DFT results

At the r2SCAN+rVV10 level, NaLi4InO4 (Pmmn) shows a magnetic moment per atom of 0.00 Bohr magnetons per atom.

According to r2SCAN meta-GGA, LiSrNi4P4 (P4/mmm) has a magnetic moment per atom of 0.00 Bohr magnetons per atom.

According to r2SCAN meta-GGA, Y9Ru2Cu4 (P-1) has a magnetic moment per atom of 0.00 Bohr magnetons per atom.

At the r2SCAN+rVV10 level, Ba3H2I3F (P4/nmm) shows a magnetic moment per atom of 0.00 Bohr magnetons per atom.

At the r2SCAN+rVV10 level, HgI4 (C222) shows a magnetic moment per atom of 0.00 Bohr magnetons per atom.

At the r2SCAN+rVV10 level, RbPaCl6 (R-3) shows a magnetic moment per atom of 0.00 Bohr magnetons per atom.

At the r2SCAN+rVV10 level, Rb2KSbCl6 (Fm-3m) shows a magnetic moment per atom of 0.00 Bohr magnetons per atom.

According to r2SCAN+D4, AuSiP (Cc) has a magnetic moment per atom of 0.00 Bohr magnetons per atom.

At the DFT (PBEsol) level, VCoB (Pnma) shows a magnetic moment per atom of 0.00 Bohr magnetons per atom.

According to HSE06 hybrid DFT, ZnTeO4 (P2/c) has a magnetic moment per atom of 0.00 Bohr magnetons per atom.

At the r2SCAN meta-GGA level, Ba3SrB8S16 (P422) shows a magnetic moment per atom of 0.00 Bohr magnetons per atom.

According to r2SCAN+rVV10, RbMg2BiTe (I4mm) has a magnetic moment per atom of 0.00 Bohr magnetons per atom.

According to r2SCAN+rVV10, ZnP3S3 (P-1) has a magnetic moment per atom of 0.00 Bohr magnetons per atom.

According to r2SCAN meta-GGA, Ag4SiO4 (P42/n) has a magnetic moment per atom of 0.00 Bohr magnetons per atom.

At the r2SCAN meta-GGA level, HfNbB4 (P6/mmm) shows a magnetic moment per atom of 0.00 Bohr magnetons per atom.

At the HSE06+D3 level, BiSCl (Pmmn) shows a magnetic moment per atom of 0.00 Bohr magnetons per atom.

At the r2SCAN+rVV10 level, Hf(CN2)2 (Pnnm) shows a magnetic moment per atom of 0.00 Bohr magnetons per atom.

According to r2SCAN meta-GGA, ZrPtGa (P-62m) has a magnetic moment per atom of 0.00 Bohr magnetons per atom.

At the rev-vdW-DF2 level, WI5Br (C2/m) shows a magnetic moment per atom of 0.00 Bohr magnetons per atom.

According to r2SCAN meta-GGA, Ti3Tc (Fm-3m) has a magnetic moment per atom of 0.72 Bohr magnetons per atom.

At the r2SCAN meta-GGA level, AlAsO4 (I-4) shows a magnetic moment per atom of 0.00 Bohr magnetons per atom.

At the r2SCAN meta-GGA level, Rb2OsRe2O12 (I41/a) shows a magnetic moment per atom of 0.00 Bohr magnetons per atom.

At the r2SCAN meta-GGA level, Tl2CuScBr6 (Fm-3m) shows a magnetic moment per atom of 0.00 Bohr magnetons per atom.

According to DFT (PBEsol), LiLu2Pd3 (P4/mmm) has a magnetic moment per atom of 0.00 Bohr magnetons per atom.